{"formula": "NpThMgO6", "sg": "P-31c", "xc": "r2SCAN+U", "energy of formation [eV/atom]": -3.35}
{"formula": "Mo3WB4", "sg": "Imm2", "xc": "r²SCAN", "mean Bader basin volume (W) [Å³]": 12.9, "mean Bader basin volume (Mo) [Å³]": 12.5, "mean Bader basin volume (B) [Å³]": 8.0}
{"formula": "GaInCdTe2Se2", "sg": "C2", "xc": "HSE", "computed band gap [eV]": 1.80}
{"formula": "CeBiFe2O6", "sg": "Pc", "xc": "r2SCAN+U", "distance to the next valence band of its spin [eV]": 0.00, "distance to the valence top of the other spin [eV]": 1.74}
{"formula": "RhRb4O4", "sg": "I4/m", "xc": "r²SCAN", "electrons per atom (filled shells, Rb 4p)": 5.9, "band centre from the valence band top (filled shells, Rb 4p) [eV]": -10.75, "electrons per atom (filled shells, Rh 4d)": 7.0, "band centre from the valence band top (filled shells, Rh 4d) [eV]": -3.29, "electrons per atom (filled shells, O 2p)": 5.1, "band centre from the valence band top (filled shells, O 2p) [eV]": -2.00}
{"formula": "Ni2Y3La", "sg": "C2/m", "xc": "r²SCAN", "energy of formation [eV/atom]": -0.21}
{"formula": "Ga", "sg": "Cmcm", "xc": "r²SCAN", "interband ε2 (3 eV)": 12, "interband ε2 (5 eV)": 1.6}
{"formula": "Tc2FeRbO8", "sg": "P-3m1", "xc": "r2SCAN+U", "volume [Å³/atom]": 17.6}
{"formula": "LuFePoO6", "sg": "P-31c", "xc": "r2SCAN+U", "mean Bader basin volume (Lu) [Å³]": 12.3, "mean Bader basin volume (Fe) [Å³]": 7.6, "mean Bader basin volume (Po) [Å³]": 11.6, "mean Bader basin volume (O) [Å³]": 13.9}
{"formula": "Ba3NiRu2O9", "sg": "P-3m1", "xc": "HSE", "computed band gap [eV]": 2.47}
{"formula": "In9Ag2La3", "sg": "Immm", "xc": "r²SCAN", "permittivity at 633 nm (ε1)": -3.2, "permittivity at 633 nm (ε2)": 24}
{"formula": "NiGa", "sg": "P6/mmm", "xc": "r²SCAN", "bulk modulus [GPa]": 147}
{"formula": "ThK2Sb2O6", "sg": "P-3m1", "xc": "r2SCAN+rVV10", "mean electron mass [m_e]": 1.10}
{"formula": "W2InLaBa3O12", "sg": "R3m", "xc": "r2SCAN + spin-orbit coupling", "valence spin splitting [meV]": 0.00, "conduction spin splitting [meV]": 7}
{"formula": "InSc3S", "sg": "Pm-3m", "xc": "r²SCAN", "nearest neighbours (Sc–S) [Å]": 2.40, "nearest neighbours (Sc–In) [Å]": 3.40}
{"formula": "InCa4Ge4", "sg": "C2/c", "xc": "r²SCAN", "volume [Å³/atom]": 24.5}
{"formula": "Ag2PdF5", "sg": "C2/c", "xc": "r²SCAN", "elastic constant (C46) [GPa]": -4.1}
{"formula": "MoCr3Rb2F12", "sg": "C2/m", "xc": "r2SCAN+U", "plasma frequency [eV]": 0.54, "rms Fermi velocity [×10⁵ m/s]": 2.06, "resistivity times mean free path [×10⁻¹⁶ Ω m²]": 380, "lowest plasma frequency [eV]": 0.01, "highest plasma frequency [eV]": 0.92, "resistivity times mean free path along best axis [×10⁻¹⁶ Ω m²]": 137}
{"formula": "CuCaBa", "sg": "Cmcm", "xc": "r²SCAN", "field gradient Vzz (Ba) [×10²¹ V/m²]": -5.06, "field gradient's asymmetry (Ba)": 0.01, "quadrupole coupling size (Ba) [MHz]": 28.9, "highest NQR line (Ba) [MHz]": 14.4, "field gradient Vzz (Ca) [×10²¹ V/m²]": 1.86, "field gradient's asymmetry (Ca)": 0.49}
{"formula": "MoV3K2F12", "sg": "R-3m", "xc": "r2SCAN+U", "nearest neighbours (V–F) [Å]": 2.01, "nearest neighbours (Mo–F) [Å]": 2.06, "nearest neighbours (K–F) [Å]": 2.71}
{"formula": "YCoRu2C", "sg": "P4/mmm", "xc": "r²SCAN", "field gradient Vzz (Ru) [×10²¹ V/m²]": 6.55, "field gradient's asymmetry (Ru)": 0.78, "quadrupole coupling size (Ru) [MHz]": 72.9, "highest NQR line (Ru) [MHz]": 20.0, "field gradient Vzz (C) [×10²¹ V/m²]": 0.60, "field gradient's asymmetry (C)": 0.00}
{"formula": "Ir3ZrHf2", "sg": "Cmmm", "xc": "r²SCAN", "permittivity at 633 nm (ε1)": -1.8, "permittivity at 633 nm (ε2)": 16}
{"formula": "Pt3Pd2Fe", "sg": "Cmmm", "xc": "r²SCAN", "mean Bader basin volume (Fe) [Å³]": 9.5, "mean Bader basin volume (Pd) [Å³]": 14.2, "mean Bader basin volume (Pt) [Å³]": 16.9}
{"formula": "Zr3PtSr4O12", "sg": "P-1", "xc": "r2SCAN shifted to the HSE06 gap", "refractive index at long wavelengths": 2.07, "electronic permittivity": 4.28, "refractive index at 589 nm": 2.12, "birefringence at long wavelengths": 0.014, "birefringence at 589 nm": 0.015, "Abbe number": 31}